Calculated properties

| Crystal | Symmetry | Case | Functional | Remark | Result |
|---|---|---|---|---|---|
| tin dioxide | Fd-3m | -3.6% uniaxial strain along [110], other dimensions held | BLYP | - | energy relative to the unstrained cell 10.02 meV/atom; uniaxial stress, positive in tension -5.657 GPa |
| Ru₄Cu | I4/m | +1.8% shear strain between [100] and [001] | MACE-MPA-0 (machine-learned potential) | - | energy relative to the unstrained cell 2.322 meV/atom; shear stress 3.049 GPa |
| TiZr₃SSe₇ | P3m1 | +1.2% biaxial strain in the (0001) plane | rVV10 | - | energy relative to the unstrained cell 2.639 meV/atom; mean in-plane stress, positive in tension 1.431 GPa |
| hexagonal gadolinium oxide | P-3m1 | +1.5% biaxial strain in the (10-10) plane, other dimensions held | rigid-ion Morse (force field) | - | energy relative to the unstrained cell 4.018 meV/atom; mean in-plane stress, positive in tension 2.789 GPa |
| cesium uranyl chloride | C2/m | +1.5% biaxial strain in the (010) plane | r2SCAN+SOC | - | energy relative to the unstrained cell 1.077 meV/atom; mean in-plane stress, positive in tension 0.383 GPa |
| HfTi₂VO₈ | C222 | +1.6% biaxial strain in the (100) plane | PET-OMat-S (machine-learned potential) | - | energy relative to the unstrained cell 4.022 meV/atom; mean in-plane stress, positive in tension 3.193 GPa |
| MgPt4Zn3 | I4/mmm | -2.4% biaxial strain in the (100) plane | PET-OMAD-S (machine-learned potential) | - | energy relative to the unstrained cell 12.74 meV/atom; mean in-plane stress, positive in tension -6.240 GPa |
| InGa₃P₄ | P3m1 | -3% biaxial strain in the (10-10) plane | GFN1-xTB (tight binding) | - | energy relative to the unstrained cell 19.64 meV/atom; mean in-plane stress, positive in tension -4.667 GPa |
| MgRh₄CoGa₂ | P4/mmm | +3.6% shear strain between [001] and [110] | r²SCAN | doubtful: the cells may be in different spin or electronic states, so their differences needn't come from the stated change | energy relative to the unstrained cell 4.285 meV/atom |
| C₁₄H₁₄N₄O₆ | P-1 | +2.4% uniaxial strain along [010] | r2SCAN+D3(BJ) | - | energy relative to the unstrained cell 0.243 meV/atom; uniaxial stress, positive in tension 0.407 GPa |
| LiVSe₂ | R3m | +1.5% biaxial strain in the (0001) plane, other dimensions held | PET-OMAD-S (machine-learned potential) | - | energy relative to the unstrained cell 4.044 meV/atom; mean in-plane stress, positive in tension 2.590 GPa |
| Pb₇S₃SeTe₃ | R3m | -1.5% biaxial strain in the (10-10) plane | GGA-PBEsol | - | energy relative to the unstrained cell 3.446 meV/atom; mean in-plane stress, positive in tension -1.259 GPa |